Task: estimate the PBEsol result for rhombohedral GeRu₄Si₃ [R3] ((0001) biaxial strain, ε = -1.5%).
Answer: strain-induced change in total energy 8.927 meV atom⁻¹ and ⟨σ_∥⟩ (tension positive) -6.955 GPa

Task: estimate the SevenNet-l3i5+D3(BJ) (machine-learned potential) result for rhombohedral AlGaGe₂Li₂ [R3m] (+1.8% shear, axes [11-20] and [0001]).
Answer: strain-induced change in total energy 0.495 meV atom⁻¹ and shear stress component 0.501 GPa

Task: estimate the rigid-ion Morse (force field) result for orthorhombic GeO₆Si₂ [C222] (-0.5% strain applied along the [001] axis).
Answer: strain-induced change in total energy 0.102 meV atom⁻¹ and σ_uniaxial (tensile > 0) -0.432 GPa

Q: What does SevenNet-l3i5+D3(BJ) (machine-learned potential) give for trigonal Ga₄SSe₃ [P3m1] (-3.6% biaxial strain parallel to (0001), zero out-of-plane strain)?
A: The strain-induced change in total energy is 26.80 meV atom⁻¹ and the ⟨σ_∥⟩ (tension positive) is -5.439 GPa.